Simulation summary

a vacancy of W in free-standing monolayer 2H-WSe2 was studied in r2SCAN+rVV10, where its preferred charge state when the Fermi level lies at the middle of the band gap equals 0.00 e.
Within one-shot HSE06 on r2SCAN+rVV10 orbitals and geometries, a free-standing (110) film of 8 cation layers cut from polar orthorhombic (Pca21) ZrO2 (polar axis c, with 3 HF taken up on each face per 37 Å² cell) (remark: not checked against measurements; sensitive to the arrangement of H; the k-mesh can miss a band edge) is found to have a mean electron affinity χ of the two faces, referenced to the bulk conduction band minimum of 3.00 eV.
A beryllium atom occupying a carbon lattice site (BeC) in 4H-SiC (k configuration on the C sublattice, M(q = +1) = 3 μ_B, M(q = 0) = 2 μ_B) was studied in HSE06 (remark: one charge is never the lowest (negative U); the same atoms are lower as another defect; the spin is unsure; from an extrapolated curve; such barriers missed their lab check, and real ones can be far lower), where its classical barrier to electron trapping by the defect in charge state +1, from configuration-coordinate curves equals 1.46 eV.
Within optB88-vdW//rev-vdW-DF2, the reaction SiH4* → SiH3* + H* on Mo(110) precovered with 5.3 Cl per nm² (1.12 nm² cell) (remark: the same calculation in rev-vdW-DF2 missed its lab check on clean surfaces' barriers; the layer rearranges into a higher form than its reference, and a lower one may exist; the clean surface's value is doubtful) is found to have a transition-state destabilisation relative to the clean surface, both energies referenced to the gas (positive = less stable) of 0.88 eV.
Interstitial Al in Al3Zr [I4/mmm] (D023 structure) was studied in r2SCAN (remark: this method missed its lab check on diffusion in compounds), where its activation energy for migration within the ab plane equals 0.63 eV and its basal-plane diffusion activation energy Q, E_f + E_m, stoichiometric composition at 300 °C equals 2.90 eV.
the reconstructed clean β-Ga2O3(010) surface after replacement of 0.7 O atoms per nm² with 2 Cl each (in-plane supercell area: 1.37 nm2) was studied in HSE06//r2SCAN+rVV10 (remark: a rebuilt layer, which a real surface needn't reach), where its vacuum level shift relative to the unmodified surface, referenced to the electrostatic potential deep in the slab equals -0.79 eV.
Within ωB97M-V//ωB97X-D3(BJ), gaseous WF⁻ (anion of: tungsten monofluoride) is found to have a ground state multiplicity M of 5.
H2* cracking to 2 atomic H* on a RhAl(110) slab with an Al/Rh mixed termination was studied in optB88-vdW//rev-vdW-DF2 (remark: the same calculation in rev-vdW-DF2 missed its lab check; it probably has a faster way to split), where its energy barrier for the surface reaction from the adsorbed initial state equals 0.03 eV and its saddle-point energy with respect to the gaseous reactant equals -0.38 eV.